Calculations on Hf$_{3}$Nb$_{2}$Sc (P-62m) with DFT (PBEsol) yield a resistivity times mean free path, ρλ (along c) of 14.89 10⁻¹⁶ Ω m².